[r²SCAN on PBEsol geometries] hexagonal ruthenium [P63/mmc], Al randomly substituted for Ru, concentration of 6.2 per 100 host sites: density of states at the Fermi level = 0.78 states/(eV atom)
[PBEsol on rescaled r²SCAN geometries] Cu [Fm-3m], free-standing 0.76 nm thick (110) film, 6 atomic layers, with 5.5 F atoms/nm² adsorbed in an ordered layer on the top face: electronic density of states D(E_F) per atom of the conducting material = 0.367 states/(eV atom)
[DFT-r2SCAN] cubic titanium nitride [Fm-3m], freestanding 1.06 nm (100) film, thickness of 5 atomic planes: density of states at the Fermi level = 0.416 states/(eV atom)
[r²SCAN on PBEsol geometries] NiSi2 [Fm-3m], randomly placed interstitial O atoms, 2.9 per 100 lattice sites: density of states at the Fermi level = 0.27 states/(eV atom)
[RPBE on rescaled r²SCAN geometries] cubic cobalt disilicide [Fm-3m], freestanding 3.07 nm (111) film, 30-atomic-layer slab, Si-terminated on both sides, unrelaxed spacing of 0.77 Å to the subsurface Co layer, ordered N adlayer of 8.2 atoms/nm² on the top surface: electronic density of states D(E_F) per atom of the conducting material = 0.402 states/(eV atom)
[DFT-r2SCAN] orthorhombic titanium monosilicide [Pnma], freestanding nanowire (growth direction [001], diameter 0.82 nm), Ti9Si9 per period, 18 atoms in total (remark: magnetic here, unlike the bulk, perhaps spuriously; a lower magnetic state may have been missed): density of states at the Fermi level = 0.320 states/(eV atom)
[DFT-r2SCAN] hexagonal osmium [P63/mmc], freestanding 0.65 nm (0001) film, thickness of 3 atomic planes: density of states at the Fermi level = 0.754 states/(eV atom)
[RPBE on rescaled r²SCAN geometries] cubic AlMo3 [Pm-3n], freestanding 0.93 nm (100) film, slab of 7 atomic layers ending in aluminum/molybdenum planes on both sides: density of states at the Fermi level = 0.810 states/(eV atom)
[LDA on PBEsol geometries] tetragonal ditungsten nitride [I41/amd], N lattice sites left vacant at random, c = 6.2/100 per lattice site, or 19% relative to N sites only: density of states at the Fermi level = 0.47 states/(eV atom)
[PBEsol on rescaled r²SCAN geometries] Rh [Fm-3m], free-standing 0.76 nm thick (100) film, 4 atomic layers, with 6.9 H atoms/nm² adsorbed in an ordered layer on the top face (remark: functionals differ widely on its moments): electronic density of states D(E_F) per atom of the conducting material = 2.02 states/(eV atom)
[RPBE on rescaled r²SCAN geometries] RuAl [Pm-3m], free-standing 1.04 nm thick (100) film, 7 atomic layers, both faces Al-terminated, with 5.6 Cl atoms/nm² adsorbed in an ordered layer on the top face: electronic density of states D(E_F) per atom of the conducting material = 0.683 states/(eV atom)
[DFT-PBEsol] HfN [Fm-3m], randomly placed Ta atoms on Hf sites, 2.9 per 100 lattice sites, or 6% of the Hf sites: density of states at the Fermi level = 0.28 states/(eV atom)